Relaxed structures from a DFT study of an ordered monolayer of the silanetriol C6H8O3Si (O-H* + R-Si(OH)3 → O-Si(OH)2R* + H2O, R = phenyl) on hydroxylated monoclinic ZrO2(-111), with 4.5 bridging OH per nm²

They can include metastable forms, forms that only their symmetry keeps from distorting, and reference structures, such as a clean host or a free molecule. Many lattices were held, and may come from another functional. Learned potentials proposed many of the starting structures, and made any amorphous part.

A slab (12 C, 16 H, 30 O, 2 Si and 12 Zr atoms), relaxed in rev-vdW-DF2 with the first 15 atoms held:
72
Lattice="6.3199 3.705 0 -5.6504 3.705 0 0 0 36" pbc="T T F"
H 0.136 2.003 1
H 1.789 6.415 1.13
O -0.314 2.756 1.398
O -4.024 3.33 1.663
O 5.015 4.129 2.314
Zr -2.287 2.354 2.646
O -1.501 4.382 2.629
O 2.496 4.404 2.56
Zr 3.741 2.632 3.045
Zr 0.575 3.813 3.099
O 1.75 2.014 3.175
Zr 0.501 0.401 3.403
O 0.239 5.845 3.742
O -0.659 2.231 4.025
O -3.4 3.07 4.239
O 3.8 3.018 5.002
O 1.032 3.903 5.331
O 0.237 0.31 5.555
Zr -0.121 5.753 5.9
O -1.416 4.168 6.043
Zr -0.261 2.34 6.143
Zr -3.356 3.53 6.267
O -2.22 1.729 6.427
Zr 2.808 3.856 6.619
O 1.802 1.86 6.857
O 1.632 5.686 7.13
O 4.535 2.898 7.546
O -0.201 2.809 8.18
O -3.028 3.609 8.456
O 2.457 3.774 8.721
Zr 1.516 1.729 8.97
O 0.181 0.199 9.273
Zr 1.978 5.786 9.329
Zr 4.473 3.312 9.634
Zr -1.228 3.617 9.753
O 0.083 5.222 9.833
O -2.306 1.712 10.015
O -2.376 5.364 10.095
O 0.604 2.595 10.716
O 2.736 3.905 11.509
O 2.25 6.313 11.46
H -0.37 0.939 11.573
O 5.12 4.154 11.768
O -1.683 3.204 11.871
H -4.148 3.48 11.916
Si 3.718 5.313 11.919
Si 1.566 2.894 12.039
H -2.691 4.776 12.118
O 2.146 1.428 12.544
H -1.01 3.316 12.591
H 0.56 5.562 13.145
C 0.664 3.433 13.583
C 3.546 5.319 13.82
C 0.407 4.782 13.899
H 3.849 3.182 13.998
H -3.11 3.745 14.073
H 0.63 1.405 14.369
C 3.636 4.112 14.535
C 0.449 2.459 14.587
C -3.045 2.775 14.566
C 0.015 5.144 15.188
H -0.117 6.198 15.432
C -3.242 2.734 15.948
C 0.035 2.823 15.864
C 3.437 4.059 15.916
C -0.163 4.17 16.17
H 3.482 3.098 16.436
H -3.455 3.66 16.49
H -0.135 2.052 16.619
C 3.151 5.225 16.63
H -0.459 4.463 17.182
H 2.98 5.183 17.709

A slab (12 C, 16 H, 30 O, 2 Si and 12 Zr atoms), relaxed in rev-vdW-DF2 with the first 15 atoms held:
72
Lattice="6.3199 3.705 0 -5.6504 3.705 0 0 0 36" pbc="T T F"
H 0.136 2.003 1
H 1.789 6.415 1.13
O -0.314 2.756 1.398
O -4.024 3.33 1.663
O 5.015 4.129 2.314
Zr -2.287 2.354 2.646
O -1.501 4.382 2.629
O 2.496 4.404 2.56
Zr 3.741 2.632 3.045
Zr 0.575 3.813 3.099
O 1.75 2.014 3.175
Zr 0.501 0.401 3.403
O 0.239 5.845 3.742
O -0.659 2.231 4.025
O -3.4 3.07 4.239
O 3.791 2.991 5.001
O 1.029 3.898 5.327
O 0.236 0.302 5.556
Zr -0.106 5.738 5.868
O -1.403 4.164 6.085
Zr -0.271 2.326 6.18
Zr -3.353 3.538 6.277
O -2.239 1.723 6.406
Zr 2.785 3.842 6.606
O 1.798 1.852 6.869
O 1.637 5.684 7.129
O 4.56 2.936 7.489
O -0.223 2.698 8.22
O -3.068 3.652 8.487
O 2.408 3.69 8.704
Zr 1.501 1.733 9.039
Zr 2.016 5.731 9.286
O 0.226 0.155 9.518
Zr 4.513 3.28 9.483
O 0.067 5.158 9.647
O -2.272 1.595 9.698
Zr -1.26 3.533 9.849
O -2.361 5.382 10.187
O 0.646 2.702 10.791
O 2.072 5.914 11.587
O -1.743 3.039 11.82
H -2.724 5.336 11.792
H 1.583 6.735 11.941
O 4.009 4.065 12.006
H -0.678 0.541 12.382
Si -2.785 1.947 12.396
Si 0.875 2.274 12.371
H 3.44 3.328 12.433
O 0.288 0.705 12.559
O 2.516 2.038 12.612
H -0.852 4.825 13.003
C 0.488 3.352 13.842
C -0.372 4.458 13.907
C -2.933 2.013 14.255
H -4.498 3.509 14.369
H 4.967 4.251 14.544
C -3.797 2.892 14.932
H 1.792 2.075 15.025
C 1.094 2.918 15.04
C 4.267 4.936 15.028
C -0.677 5.061 15.126
H -1.388 5.89 15.154
C -3.772 2.993 16.324
C 0.807 3.532 16.258
C -0.099 4.593 16.306
C 4.284 5.028 16.419
H -4.45 3.689 16.825
H 4.98 4.408 16.993
C -2.892 2.211 17.072
H 1.287 3.174 17.173
H -0.35 5.059 17.263
H -2.873 2.291 18.162

A slab (12 C, 16 H, 30 O, 2 Si and 12 Zr atoms), relaxed in rev-vdW-DF2 with the first 15 atoms held:
72
Lattice="6.3199 3.705 0 -5.6504 3.705 0 0 0 36" pbc="T T F"
H 0.136 2.003 1
H 1.789 6.415 1.13
O -0.314 2.756 1.398
O -4.024 3.33 1.663
O 5.015 4.129 2.314
Zr -2.287 2.354 2.646
O -1.501 4.382 2.629
O 2.496 4.404 2.56
Zr 3.741 2.632 3.045
Zr 0.575 3.813 3.099
O 1.75 2.014 3.175
Zr 0.501 0.401 3.403
O 0.239 5.845 3.742
O -0.659 2.231 4.025
O -3.4 3.07 4.239
O 3.789 2.988 5
O 1.029 3.895 5.327
O 0.236 0.304 5.555
Zr -0.106 5.738 5.867
O -1.402 4.164 6.09
Zr -0.272 2.325 6.185
Zr -3.354 3.539 6.276
O -2.241 1.724 6.404
Zr 2.785 3.84 6.603
O 1.795 1.85 6.878
O 1.635 5.684 7.125
O 4.567 2.948 7.483
O -0.229 2.696 8.232
O -3.072 3.638 8.485
O 2.405 3.697 8.697
Zr 1.502 1.729 9.051
Zr 2.016 5.72 9.28
O 0.238 0.141 9.544
Zr 4.512 3.276 9.482
O 0.067 5.145 9.646
O -2.272 1.599 9.722
Zr -1.281 3.551 9.84
O -2.358 5.4 10.129
O 0.643 2.669 10.838
O 2.029 5.757 11.604
O -1.896 3.117 11.826
H 1.563 6.59 11.945
O 4.073 4.015 11.959
H -0.601 0.504 12.343
H -2.632 4.832 12.334
Si -2.793 1.877 12.371
Si 0.978 2.194 12.378
H 3.552 3.242 12.378
O 0.36 0.638 12.568
O 2.598 1.947 12.703
H -0.556 4.869 12.837
C 0.521 3.281 13.82
C -0.276 4.433 13.796
C 3.39 5.591 14.235
H -4.543 3.33 14.378
H 5.009 4.167 14.503
C -3.84 2.705 14.93
H -1.425 5.861 14.931
C 4.267 4.798 14.998
C -0.744 5.01 14.976
H 1.589 1.917 15.132
C 0.935 2.793 15.077
C -0.365 4.482 16.21
C -3.868 2.727 16.325
C 0.507 3.393 16.26
C 4.228 4.807 16.393
H -4.587 3.373 16.838
H 4.92 4.174 16.957
H -0.744 4.926 17.135
C 3.322 5.628 17.061
H 0.836 2.994 17.223
H 3.293 5.641 18.154

A slab (6 C, 10 H, 28 O, 1 Si and 12 Zr atoms), relaxed in rev-vdW-DF2 with the first 15 atoms held:
57
Lattice="6.3199 3.705 0 -5.6504 3.705 0 0 0 36" pbc="T T F"
H 0.136 2.003 1
H 1.789 6.415 1.13
O -0.314 2.756 1.398
O -4.024 3.33 1.663
O 5.015 4.129 2.314
Zr -2.287 2.354 2.646
O -1.501 4.382 2.629
O 2.496 4.404 2.56
Zr 3.741 2.632 3.045
Zr 0.575 3.813 3.099
O 1.75 2.014 3.175
Zr 0.501 0.401 3.403
O 0.239 5.845 3.742
O -0.659 2.231 4.025
O -3.4 3.07 4.239
O 3.801 3.018 4.992
O 1.033 3.898 5.321
O 0.239 0.31 5.556
Zr -0.096 5.74 5.859
O -1.409 4.167 6.037
Zr -0.27 2.335 6.188
Zr -3.352 3.547 6.278
O -2.225 1.726 6.448
Zr 2.774 3.855 6.588
O 1.801 1.857 6.881
O 1.645 5.697 7.124
O 4.532 2.89 7.464
O -0.199 2.83 8.205
O -2.997 3.643 8.507
O 2.444 3.757 8.689
Zr 1.529 1.767 9.052
O 0.226 0.174 9.251
Zr 2.072 5.759 9.326
Zr 4.551 3.312 9.421
Zr -1.263 3.628 9.824
O 0.144 5.21 9.809
O -2.247 1.575 9.946
O -2.337 5.478 10.152
O 0.543 2.531 10.727
O -4.029 2.831 11.445
H -3.109 2.947 11.855
H -4.701 3.393 11.909
O -1.483 3.334 11.987
Si -0.105 2.499 12.234
O -0.305 0.873 12.626
H 5.189 4.328 13.086
H 2.557 1.681 13.38
C 1.105 3.307 13.401
H -0.057 5.117 13.563
C 2.332 2.697 13.725
C 0.882 4.624 13.837
C 3.293 3.383 14.474
C 1.843 5.316 14.577
H 4.225 2.881 14.752
C 3.051 4.695 14.899
H 1.655 6.346 14.894
H 3.803 5.23 15.486

A slab (6 C, 10 H, 28 O, 1 Si and 12 Zr atoms), relaxed in rev-vdW-DF2 with the first 15 atoms held:
57
Lattice="6.3199 3.705 0 -5.6504 3.705 0 0 0 36" pbc="T T F"
H 0.136 2.003 1
H 1.789 6.415 1.13
O -0.314 2.756 1.398
O -4.024 3.33 1.663
O 5.015 4.129 2.314
Zr -2.287 2.354 2.646
O -1.501 4.382 2.629
O 2.496 4.404 2.56
Zr 3.741 2.632 3.045
Zr 0.575 3.813 3.099
O 1.75 2.014 3.175
Zr 0.501 0.401 3.403
O 0.239 5.845 3.742
O -0.659 2.231 4.025
O -3.4 3.07 4.239
O 3.805 3.035 5
O 1.04 3.901 5.324
O 0.243 0.312 5.555
Zr -0.112 5.749 5.895
O -1.42 4.175 6.001
Zr -0.257 2.343 6.146
Zr -3.352 3.551 6.263
O -2.212 1.741 6.461
Zr 2.816 3.84 6.624
O 1.79 1.874 6.886
O 1.66 5.676 7.114
O 4.525 2.88 7.527
O -0.178 2.917 8.152
O -3.013 3.692 8.449
O 2.451 3.749 8.771
Zr 1.517 1.779 9.043
O 0.219 0.188 9.151
Zr 2.03 5.776 9.265
Zr 4.545 3.342 9.622
Zr -1.274 3.632 9.687
O 0.104 5.203 9.758
O -2.287 1.716 9.885
O -2.394 5.416 10.217
O 0.281 2.444 10.72
O 1.971 6.129 11.475
O 5.338 3.839 11.654
H 1.138 6.618 11.775
Si -0.44 1.63 11.975
H -3.535 2.614 12.005
O -1.697 2.746 12.341
H 2.043 3.14 12.43
H -1.545 3.358 13.091
C 2.011 2.365 13.2
C 0.874 1.541 13.311
H 4.005 2.808 13.877
C 3.125 2.176 14.021
C 0.882 0.534 14.296
H 0.692 7.273 14.393
C -2.534 4.869 14.986
C -3.663 4.053 15.129
H -1.664 4.715 15.631
H -3.673 3.26 15.882

A slab (6 C, 10 H, 28 O, 1 Si and 12 Zr atoms), relaxed in rev-vdW-DF2 with the first 15 atoms held:
57
Lattice="6.3199 3.705 0 -5.6504 3.705 0 0 0 36" pbc="T T F"
H 0.136 2.003 1
H 1.789 6.415 1.13
O -0.314 2.756 1.398
O -4.024 3.33 1.663
O 5.015 4.129 2.314
Zr -2.287 2.354 2.646
O -1.501 4.382 2.629
O 2.496 4.404 2.56
Zr 3.741 2.632 3.045
Zr 0.575 3.813 3.099
O 1.75 2.014 3.175
Zr 0.501 0.401 3.403
O 0.239 5.845 3.742
O -0.659 2.231 4.025
O -3.4 3.07 4.239
O 3.784 2.991 4.998
O 1.025 3.877 5.326
O 0.249 0.315 5.553
Zr -0.106 5.739 5.87
O -1.402 4.168 6.112
Zr -0.263 2.322 6.172
Zr -3.358 3.53 6.283
O -2.238 1.729 6.394
Zr 2.791 3.853 6.604
O 1.801 1.85 6.934
O 1.637 5.681 7.101
O 4.58 2.983 7.466
O -0.275 2.659 8.22
O -3.049 3.574 8.523
O 2.488 3.758 8.723
Zr 1.487 1.741 9.088
Zr 1.996 5.735 9.366
O 0.248 0.161 9.541
Zr 4.532 3.257 9.493
O 0.023 5.176 9.488
Zr -1.265 3.613 9.778
O -2.21 1.633 10.095
O -2.373 5.418 10.163
O 0.544 2.775 10.725
H 1.077 3.482 11.171
O 2.02 5.204 11.377
O 4.486 3.744 11.772
O -2.039 3.162 11.852
Si 3.596 5.24 11.882
H 4.441 3.157 12.548
H -2.121 3.694 12.663
C 3.436 5.216 13.786
H 1.348 5.76 13.768
H -0.811 0.993 14.186
C 2.213 5.544 14.402
C -1.787 1.233 14.626
C 2.088 5.59 15.793
C -1.906 1.271 16.018
H 1.127 5.846 16.247
H -1.038 1.052 16.646
C 3.19 5.304 16.604
H 3.094 5.338 17.691

A slab (4 H, 26 O and 12 Zr atoms), relaxed in rev-vdW-DF2 with the first 15 atoms held:
42
Lattice="6.3199 3.705 0 -5.6504 3.705 0 0 0 36" pbc="T T F"
H 0.136 2.003 1
H 1.789 6.415 1.13
O -0.314 2.756 1.398
O -4.024 3.33 1.663
O 5.015 4.129 2.314
Zr -2.287 2.354 2.646
O -1.501 4.382 2.629
O 2.496 4.404 2.56
Zr 3.741 2.632 3.045
Zr 0.575 3.813 3.099
O 1.75 2.014 3.175
Zr 0.501 0.401 3.403
O 0.239 5.845 3.742
O -0.659 2.231 4.025
O -3.4 3.07 4.239
O 3.78 2.986 5.003
O 1.023 3.877 5.317
O 0.247 0.311 5.547
Zr -0.103 5.734 5.87
O -1.396 4.171 6.138
Zr -0.259 2.312 6.151
Zr -3.364 3.53 6.292
O -2.237 1.734 6.392
Zr 2.775 3.862 6.608
O 1.799 1.847 6.938
O 1.64 5.68 7.096
O 4.587 3.03 7.464
O -0.255 2.636 8.196
O -3.082 3.593 8.525
O 2.461 3.721 8.724
Zr 1.5 1.729 9.132
Zr 4.538 3.273 9.447
O 0.009 5.154 9.391
Zr 2.022 5.697 9.44
O 0.25 0.147 9.63
Zr -1.258 3.54 9.69
O -2.216 1.627 10.053
O -2.35 5.412 10.223
O 0.443 2.778 10.753
H 0.968 3.544 11.152
O 1.732 5.077 11.388
H 2.525 5.031 11.952
